DFT results

compound; symmetry; theory; absorption of a small sphere in water (400 to 700 nm) [μm²/μm³]; absorption of a small sphere in water (700 to 1350 nm) [μm²/μm³]
Ba₂PtAu₃In₄; No. 115; r²SCAN; 27; 4.6
SrNiBN; P4/nmm; r²SCAN; 22; 6.1
Sr₂Cu₃SnGe₄; No. 115; r²SCAN; 14; 6.3
Ba₂MgIn₂; No. 12; r²SCAN; 20; 7.7
La₃Sc₂Ga₄; No. 12; r²SCAN; 19; 5.2
La₅Ru₃Al₂; No. 199; r²SCAN; 12; 4.1
Ti₂Co₃Ni; No. 166; r²SCAN; 11; 3.3
LaNi₅P₃; No. 63; r²SCAN; 19; 6.1
Ba₂GaSb₂; No. 12; r2SCAN+rVV10; 12; 5.0
ScHfCo4; F-43m; r²SCAN; 12; 3.6
Rh₂SiAs; No. 31; r²SCAN; 9.4; 3.3
TiNbFe₄; No. 216; r²SCAN; 11; 3.4
Pd₃Ag₃Au₂; No. 47; r²SCAN; 22; 5.9
Zr₄SnSiC₂; No. 187; r²SCAN; 14; 6.5
Mg8Ni; I4/mmm; r²SCAN; 7.5; 2.4
Sc₄BBr₃Cl₂; No. 12; r²SCAN; 14; 8.1
AgZn₄In; No. 216; r²SCAN; 5.7; 1.4
LiRhGa₅; No. 123; r²SCAN; 13; 3.8
TiPtP; No. 189; r²SCAN; 13; 4.7
Zr₂RhIr₃Si₄; No. 115; r²SCAN; 13; 5.9
La₂Pd₃Ge₄Si; No. 115; r²SCAN; 17; 5.4
BaPt₃P₃; No. 223; r²SCAN; 29; 6.7
Ba₄Cu₃Al; No. 25; r²SCAN; 27; 7.1
Ca3InSn2; P4/mmm; r²SCAN; 30; 3.9